gaseous ZrFCl3, name: trichlorofluorozirconium | CCSD(T)//ωB97X-D3(BJ) | vertical ionization energy 12.10 eV
gaseous HfH(vinyl)3, name: hydridotrivinylhafnium | CCSD(T)//ωB97X-D3(BJ) (remark: not checked against measurements) | vertical ionization energy 9.64 eV | adiabatic ionization energy (the cation is rearranged) 6.65 eV | adiabatic electron affinity (the anion is rearranged) 0.32 eV | anion vertical detachment energy (the anion is rearranged) 0.49 eV
gaseous AlH3(PMe3), name: trihydrido(trimethylphosphine)aluminium | ωB97M-V//ωB97X-D3(BJ) (remark: not checked against measurements) | vertical ionization energy 9.66 eV | adiabatic ionization energy (the cation is in loosely held pieces) 7.86 eV
gaseous HfCl2Br2, name: dibromodichlorohafnium | CCSD(T)//ωB97X-D3(BJ) (remark: not checked against measurements) | vertical ionization energy 11.10 eV | adiabatic ionization energy 10.65 eV | vertical electron affinity 0.62 eV | adiabatic electron affinity 1.22 eV | anion vertical detachment energy 2.18 eV
gaseous GaMe2(CF3), name: dimethyl(trifluoromethyl)gallium | ωB97M-V//ωB97X-D3(BJ) | vertical ionization energy 10.37 eV
gaseous SiPh(OMe)2, name: dimethoxo(phenyl)silicon | r2SCAN-D4//ωB97X-D3(BJ) (remark: not checked against measurements) | vertical ionization energy 7.07 eV | adiabatic ionization energy 5.78 eV | vertical electron affinity 0.64 eV | adiabatic electron affinity 1.29 eV | anion vertical detachment energy 2.02 eV
gaseous WO2(OH)(OtBu), name: (tert-butoxo)(hydroxo)dioxotungsten | B2GP-PLYP-D3(BJ)//ωB97X-D3(BJ) (remark: not checked against measurements; spin-contaminated) | vertical ionization energy 11.00 eV
gaseous BMe(NH2), name: amido(methyl)boron | r2SCAN-D4//ωB97X-D3(BJ) (remark: not checked against measurements) | vertical ionization energy 7.58 eV | adiabatic ionization energy 6.20 eV
gaseous Ge2, name: digermanium | ωB97M-V//ωB97X-D3(BJ) (remark: not checked against measurements) | vertical ionization energy 7.57 eV | adiabatic ionization energy 7.55 eV | vertical electron affinity 1.79 eV | adiabatic electron affinity 1.82 eV | anion vertical detachment energy 1.89 eV
gaseous W(NtBu)(NMe2)2, name: (tert-butylimido)bis(dimethylamido)tungsten | B2GP-PLYP-D3(BJ)//ωB97X-D3(BJ) (remark: not checked against measurements) | vertical ionization energy 5.62 eV | adiabatic ionization energy 5.60 eV | adiabatic electron affinity 0.10 eV | anion vertical detachment energy 0.82 eV
gaseous cyclohexanone | PBE0-D3(BJ)//ωB97X-D3(BJ) | vertical ionization energy 9.01 eV | adiabatic ionization energy 8.82 eV
gaseous IrO2, name: iridium dioxide | r2SCAN-D4//ωB97X-D3(BJ) (remark: not checked against measurements) | vertical ionization energy 11.02 eV | adiabatic ionization energy 10.39 eV | vertical electron affinity 3.44 eV | adiabatic electron affinity 3.51 eV | anion vertical detachment energy 3.54 eV
gaseous SiMe3(NHSiMe3), name: hexamethyldisilazane (HMDS) | B2GP-PLYP-D3(BJ)//ωB97X-D3(BJ) (remark: not checked against measurements) | vertical ionization energy 8.77 eV | adiabatic ionization energy 8.28 eV
gaseous SbCl, name: antimony monochloride | ωB97M-V//ωB97X-D3(BJ) (remark: not checked against measurements) | vertical ionization energy 8.43 eV | adiabatic ionization energy 8.35 eV | vertical electron affinity 1.42 eV | adiabatic electron affinity 1.56 eV | anion vertical detachment energy 1.63 eV
gaseous SnCl3(dmae), name: trichloro(2-dimethylaminoethoxo)tin | B2GP-PLYP-D3(BJ)//ωB97X-D3(BJ) (remark: not checked against measurements) | vertical ionization energy 10.32 eV | adiabatic ionization energy (the cation is rearranged) 8.30 eV | vertical electron affinity 0.44 eV | adiabatic electron affinity 1.75 eV | anion vertical detachment energy 3.00 eV
gaseous Ti(SiH3)(OMe)3, name: trimethoxo(silyl)titanium | PBE0-D3(BJ)//ωB97X-D3(BJ) (remark: not checked against measurements) | vertical ionization energy 8.33 eV | adiabatic ionization energy (the cation is rearranged) 6.36 eV | adiabatic electron affinity 0.87 eV | anion vertical detachment energy 1.65 eV
gaseous Si(OMe)3(StBu), name: (tert-butanethiolato)trimethoxysilane | PBE0-D3(BJ)//ωB97X-D3(BJ) (remark: not checked against measurements) | vertical ionization energy 8.65 eV | adiabatic ionization energy 8.12 eV | adiabatic electron affinity (the anion is in loosely held pieces) 0.42 eV | anion vertical detachment energy (the anion is in loosely held pieces) 3.29 eV
gaseous MoH3, name: molybdenum trihydride | B2GP-PLYP-D3(BJ)//ωB97X-D3(BJ) (remark: not checked against measurements) | vertical ionization energy 8.87 eV | adiabatic ionization energy (the cation is rearranged) 7.45 eV | vertical electron affinity 0.40 eV | adiabatic electron affinity 1.06 eV | anion vertical detachment energy 1.81 eV
gaseous YI, name: yttrium monoiodide | r2SCAN-D4//ωB97X-D3(BJ) (remark: not checked against measurements) | vertical ionization energy 5.95 eV | adiabatic ionization energy 5.98 eV | adiabatic electron affinity 1.25 eV
gaseous WBr3, name: tungsten tribromide | r2SCAN-D4//ωB97X-D3(BJ) (remark: not checked against measurements) | vertical ionization energy 7.94 eV | vertical electron affinity 1.58 eV | adiabatic electron affinity 1.95 eV | anion vertical detachment energy 2.54 eV
gaseous ZrCl4(NMe3), name: tetrachloro(trimethylamine)zirconium | r2SCAN-D4//ωB97X-D3(BJ) (remark: not checked against measurements) | vertical ionization energy 9.87 eV | adiabatic ionization energy (the cation is in loosely held pieces) 8.14 eV | vertical electron affinity 0.66 eV | adiabatic electron affinity 1.09 eV | anion vertical detachment energy 1.37 eV
gaseous Si(allyl)(OMe)3, name: (allyl)trimethoxysilane | r2SCAN-D4//ωB97X-D3(BJ) (remark: not checked against measurements) | vertical ionization energy 8.55 eV | adiabatic ionization energy (the cation is rearranged) 7.97 eV
gaseous HfBr(NMe2)2, name: bromobis(dimethylamido)hafnium | r2SCAN-D4//ωB97X-D3(BJ) (remark: not checked against measurements) | vertical ionization energy 6.20 eV | adiabatic ionization energy 5.97 eV | vertical electron affinity 0.27 eV | adiabatic electron affinity 0.33 eV | anion vertical detachment energy 0.49 eV
gaseous GeCl2(CO), name: carbonyldichlorogermanium | B2GP-PLYP-D3(BJ)//ωB97X-D3(BJ) (remark: not checked against measurements) | vertical ionization energy 10.04 eV | adiabatic ionization energy 9.46 eV | vertical electron affinity 0.50 eV | adiabatic electron affinity 1.34 eV | anion vertical detachment energy 1.94 eV
gaseous Se(OMe)2, name: dimethoxoselenium | r2SCAN-D4//ωB97X-D3(BJ) (remark: not checked against measurements) | vertical ionization energy 8.48 eV | adiabatic ionization energy 8.03 eV | adiabatic electron affinity 1.01 eV | anion vertical detachment energy 2.46 eV
gaseous TaOCl, name: chlorooxotantalum | ωB97M-V//ωB97X-D3(BJ) (remark: not checked against measurements; a ground state's spin is unsure; spin-contaminated; lacks the spin-orbit correction) | vertical ionization energy 8.07 eV | adiabatic ionization energy 7.93 eV | vertical electron affinity 1.59 eV | adiabatic electron affinity 1.77 eV
gaseous P(SH), name: (sulfanyl)phosphorus | B2GP-PLYP-D3(BJ)//ωB97X-D3(BJ) (remark: not checked against measurements; a ground state's spin is unsure) | vertical ionization energy 8.37 eV | adiabatic ionization energy 8.24 eV | vertical electron affinity 1.17 eV | adiabatic electron affinity 1.26 eV
gaseous YCl3(OMe2), name: trichloro(dimethyl ether)yttrium | PBE0-D3(BJ)//ωB97X-D3(BJ) (remark: not checked against measurements) | vertical ionization energy 10.31 eV | adiabatic ionization energy 9.62 eV | adiabatic electron affinity 0.50 eV | anion vertical detachment energy 1.28 eV
gaseous BF2(NH2), name: aminodifluoroborane | PBE0-D3(BJ)//ωB97X-D3(BJ) | vertical ionization energy 11.40 eV
gaseous Rh(acac)2, name: bis(acetylacetonato)rhodium | B2GP-PLYP-D3(BJ)//ωB97X-D3(BJ) (remark: not checked against measurements) | vertical ionization energy 7.67 eV | vertical electron affinity 1.66 eV | adiabatic electron affinity 1.67 eV | anion vertical detachment energy 1.72 eV
gaseous Cr(PF3), name: (trifluorophosphine)chromium | CCSD(T)//ωB97X-D3(BJ) (remark: not checked against measurements) | vertical ionization energy 6.11 eV | adiabatic ionization energy 5.95 eV | vertical electron affinity 0.53 eV | adiabatic electron affinity 0.80 eV | anion vertical detachment energy 1.01 eV
gaseous HfCl3(OSiH3), name: trichloro(siloxo)hafnium | PBE0-D3(BJ)//ωB97X-D3(BJ) (remark: not checked against measurements) | vertical ionization energy 11.00 eV | adiabatic ionization energy 10.69 eV | adiabatic electron affinity 0.83 eV | anion vertical detachment energy 2.29 eV